Computed values

## BiVO4 (bismuth vanadium oxide) in #65
DFT-PBEsol results
remark: doubtful: it includes the strain energy of another functional's geometry
heat of formation: -1.7 eV/atom